Calculations on LuTaO4 (lutetium tantalate) (space group P2/c) with DFT (PBEsol) (remark: doubtful: it includes the strain energy of another functional's geometry) yield a total energy with respect to the Pc structure of -26.14 meV per atom.